Calculated properties

Ga4GeSiAs4 in Imm2 / r2SCAN+rVV10 / rigidity modulus 50 GPa / Young's modulus 124 GPa
tetragonal NiPt4S5 (105) in P42/mmc, spin polarisation off / DFT-r2SCAN / specific surface energy 0.9 J/m²
tetragonal LaAlO in P4/nmm / DFT-r2SCAN / B0 64 GPa
orthorhombic Zr3Co3CuSnBi2 (100) in Imm2, spin polarisation off / r2SCAN+rVV10 / specific surface energy 1.8 J/m²
monoclinic YRuO4 in P21/c / DFT-HSE06 / calculated minimum direct band gap 1.89 eV
Sn4GePI in Fdd2 / r2SCANh / magnetic moment 0.0 μB/atom
CuPtO2 in Pmna, temperature: 300 / DFT-HSE06 / four-phonon scattering fraction for heat-carrying phonons at 300 K (BTE, HSE06) 10.9 % / mean free path above which phonons carry half of the heat at 300 K (Boltzmann transport, HSE06) 237.6 nm / increase in lattice thermal conductivity on isotopic purification at 300 K (HSE06) 2.6 %
hexagonal TiCoSi in P-62m / r2SCAN+rVV10 / mass per unit volume 5.85 g/cm³ / cohesive energy 5.66 eV atom⁻¹ / DOS(EF) 0.391 per eV per atom
hexagonal CaBeSi in P-6m2 / r2SCAN+rVV10 / ΔEf -0.4 eV atom⁻¹
rhombohedral CaMgZr3C2O3 in R3m / DFT-r2SCAN / magnetic moment 0.0 μB/atom
orthorhombic KBeHCl2 in Pnma / DFT-r2SCAN / mass per unit volume 1.72 g/cm³ / energy relative to competing phases 28 meV atom⁻¹ / cohesive energy 3.34 eV atom⁻¹
rhombohedral Tb2CoGeO6 in R-3 / r2SCAN+rVV10 / mass per unit volume 8.22 g/cm³ / energy relative to competing phases 56 meV atom⁻¹